DFT results

compound  space group  case  theory  result
Al$_5$S$_8$  F-43m  -  r2SCAN+D3(BJ)-ATM  DOS near E$_F$ (about ±0.4 eV) 0.400 states/eV per atom
SnZnAgZr  Pmmm  Hf$_{\mathrm{Zr}}$, 1 out of 8  PBEsol  DOS near E$_F$ (about ±0.4 eV) 0.356 states/eV per atom
Pd$_2$Ta  Immm  Ag$_{\mathrm{Ta}}$, 1 out of 9  r2SCAN+SOC  DOS near E$_F$ (about ±0.4 eV) 0.547 states/eV per atom
NiPdMg$_2$  P4/mmm  -  MVS  DOS near E$_F$ (about ±0.4 eV) 0.376 states/eV per atom
SnIn$_3$Ag$_{12}$  Fmmm  Ag$_{\mathrm{In}}^{×}$ (site 1 of 2), 32-atom supercell  r2SCAN+D3(BJ)  DOS near E$_F$ (about ±0.4 eV) 0.300 states/eV per atom
La2Au2Ga  P4/mbm  -  optPBE-vdW  DOS near E$_F$ (about ±0.4 eV) 0.746 states/eV per atom
D019 Fe3Sn  P63/mmc  Si substituting for Sn, 25% Si  r2SCAN+rVV10  DOS near E$_F$ (about ±0.4 eV) 0.548 states/eV per atom; spin polarization P close to the Fermi level -30.57 %; total spin moment per cell 30.85 μ_B; maximum atom-resolved spin moment 2.733 μ_B
Ni$_5$Co$_2$Fe$_5$  C2/m  -  HSE06  DOS near E$_F$ (about ±0.4 eV) 0.284 states/eV per atom; spin polarization P close to the Fermi level -30.34 %; maximum atom-resolved spin moment 3.279 μ_B
Rh$_2$RuZr$_3$  P4/mmm  Rh$_{\mathrm{Ru}}^{×}$, 24-atom supercell  HSE06  DOS near E$_F$ (about ±0.4 eV) 0.664 states/eV per atom
ThSi2-type YSi2  I41/amd  -  r²SCAN  DOS near E$_F$ (about ±0.4 eV) 0.412 states/eV per atom
MnHf$_2$B$_2$  P4/mbm  Mo$_{\mathrm{Mn}}$, 1 out of 6  HSE06  DOS near E$_F$ (about ±0.4 eV) 0.270 states/eV per atom
Ta3AsP2  P-6m2  -  LDA  DOS near E$_F$ (about ±0.4 eV) 0.208 states/eV per atom
Ga$_4$Pd$_3$IrCa$_2$  P-4m2  Ir$_{\mathrm{Pd}}^{×}$ (4-fold site), 30-atom supercell  BEEF-vdW  DOS near E$_F$ (about ±0.4 eV) 0.410 states/eV per atom
In$_3$Ir  Pnma  -  SG4  DOS near E$_F$ (about ±0.4 eV) 0.389 states/eV per atom
Mg2Rh5CoB2  P4/mbm  neutral Co vacancy, 40-atom cell  HSE06  DOS near E$_F$ (about ±0.4 eV) 0.275 states/eV per atom; spin polarization P close to the Fermi level -3.88 %; total spin moment per cell 9.533 μ_B; maximum atom-resolved spin moment 2.508 μ_B
Al$_2$ZnTa  P4/mmm  -  LDA  DOS near E$_F$ (about ±0.4 eV) 0.446 states/eV per atom
Al$_3$Ca$_4$Si  Pmm2  -  PBEsol  DOS near E$_F$ (about ±0.4 eV) 0.591 states/eV per atom
In$_8$RhCa$_2$  P4/mmm  -  N12  DOS near E$_F$ (about ±0.4 eV) 0.423 states/eV per atom
Y3ZnGa2  P-3m1  neutral Y-on-Zn antisite, 36-atom cell  PBEsol  DOS near E$_F$ (about ±0.4 eV) 0.731 states/eV per atom
MoTaN  P4/nmm  Hf$_{\mathrm{Mo}}$, 1 out of 8  LDA  DOS near E$_F$ (about ±0.4 eV) 0.341 states/eV per atom
Mo$_{15}$Sr  R-3m  closely spaced dopants  HSE06  DOS near E$_F$ (about ±0.4 eV) 0.477 states/eV per atom
In$_4$Mg$_9$  I4/m  v$_{\mathrm{In}}^{×}$, 39-atom supercell  r²SCAN  DOS near E$_F$ (about ±0.4 eV) 0.377 states/eV per atom
W$_3$NbSe$_6$Te$_2$  Pm  Te$_{\mathrm{Se}}^{×}$ (site 3 of 6), 24-atom supercell  rVV10  DOS near E$_F$ (about ±0.4 eV) 0.363 states/eV per atom
Ti$_2$SiAs$_3$  P-4m2  Ta$_{\mathrm{Ti}}$, 1 out of 8  rev-vdW-DF2  DOS near E$_F$ (about ±0.4 eV) 0.336 states/eV per atom